Calculated properties

- hexagonal Ca$_3$PdAl$_3$Ge$_2$ (P$\bar{6}$2m): r2SCAN enthalpy of formation -0.70 eV per atom
- tetragonal TaVIr$_6$Al$_4$ (I4/mmm): AM05 enthalpy of formation -0.82 eV per atom
- orthorhombic ordered Hg$_{0.8}$Zn$_{0.2}$S$_{0.8}$Te$_{0.2}$ (Imm2): GAM enthalpy of formation -0.08 eV per atom
- hexagonal KCuTe (P$\bar{6}$m2): PET-OMat-S (machine-learned potential) enthalpy of formation -0.58 eV per atom